Formula & Space group & Theory & Result \\
\hline
monoclinic Y$_{6}$GeAs$_{3}$S$_{2}$ & No. 12 & r²SCAN & real relative permittivity (n² − k²) at 633 nm 6.0; imaginary dielectric function ε$_{2}$(633 nm) 6.9 \\
hexagonal LiTb$_{5}$Sn$_{3}$ & No. 193 & r²SCAN & plasma frequency 2.49 eV; root-mean-square Fermi velocity 3.35 ×10⁵ m/s; ρλ 28.6 ×10⁻¹⁶ Ω m²; lowest free-carrier plasma energy 1.68 eV; largest principal value of ω$_{p}$ 3.60 eV; product of resistivity and electron mean free path along the most favourable axis 14.4 ×10⁻¹⁶ Ω m² \\
CdPdRh2O6 & Cmmm & r²SCAN & ε$_{2}$^inter(0.5 eV) 16; ε$_{2}$^inter(0.75 eV) 13; ε$_{2}$^inter(1 eV) 6.8; ε$_{2}$^inter(1.25 eV) 4.3; ε$_{2}$^inter(1.5 eV) 3.2; ε$_{2}$^inter(2 eV) 3.0 \\
rhombohedral Mg$_{2}$ZrSnO$_{6}$ & No. 146 & r²SCAN & electron effective mass m* 0.56 m0 \\
orthorhombic Sc$_{6}$InSi$_{2}$ & No. 71 & r²SCAN & Si 3p orbital occupancy per atom 3.3; occupied Si 3p band center relative to the Fermi level -2.86 eV \\
hexagonal La$_{3}$FeGaS$_{7}$ & No. 173 & r²SCAN & stiffness matrix element C$_{11}$ 100 GPa; stiffness matrix element C$_{12}$ 44.0 GPa; stiffness matrix element C$_{13}$ 47.6 GPa; stiffness matrix element C$_{33}$ 66.0 GPa; stiffness matrix element C$_{44}$ 33.4 GPa \\
tetragonal LaY$_{2}$Ag & No. 99 & r²SCAN & mean Bader charge on lanthanum atoms 0.51 e; mean Bader charge on yttrium atoms 0.60 e; mean Bader charge on silver atoms -1.56 e \\
monoclinic ordered AgTe$_{0.5}$Se$_{0.5}$S & No. 9 & r²SCAN + spin-orbit coupling & valence-band spin-splitting energy 29 meV; valence-band spin-splitting strength α$_{v}$ 0.48 eV Å; conduction-electron spin splitting 13 meV; conduction-band spin-splitting coefficient α 0.19 eV Å \\